DFT results

Formula  System  Method  Remark  Result
Ca/V co-substituted wurtzite AlN with cation-site fractions of 4.17% Ca and 2.08% V  zero pressure, one Al45Ca2VN48 SQS  GGA-PBEsol  the same calculation in r2SCAN+rVV10 missed its lab check  square of the thickness-mode electromechanical coupling factor k_t 8.1 %
isolated Ne⁰–Rb⁰ atom pair  lowest-lying state found, measured from the free-atom dissociation limit  scalar-relativistic MP2  not checked against measurements  interaction energy at a separation of 3 Å 0.087 eV
gas-phase dissociative electron attachment e⁻ + PH(tBu) → P(tBu) + H⁻  -  B2GP-PLYP-D3(BJ)//ωB97X-D3(BJ)  not checked against measurements  thermochemical reaction threshold ΔE(0 K) 2.64 eV
aqueous conversion of [VF3(OH)(H2O)2] (distorted octahedral, doublet) to [VF3(OH)(H2O)] (trigonal bipyramidal, doublet)  H₂O(l) used to balance the equation  r2SCAN-D4/SMD//B3LYP-D4 with no outer waters  not checked against measurements  standard Gibbs free energy change at 25 °C 16.1 kJ/mol